{"formula": "TiVO3", "sg": "#148", "xc": "HSE06, on the structure from r2SCAN+U, of the electrons alone, at long wavelengths", "refractive index from the HSE06 hybrid functional": 2.776, "birefringence at the HSE06 level": 0.264}
{"formula": "rutile TiO2", "sg": "P42/mnm", "xc": "HSE06, on the structure from r2SCANh, of the electrons alone, at long wavelengths", "refractive index from the HSE06 hybrid functional": 2.456, "birefringence at the HSE06 level": 0.206, "observed": "refractive index 2.7 (rutile, visible), size of the birefringence 0.287 (rutile, visible)"}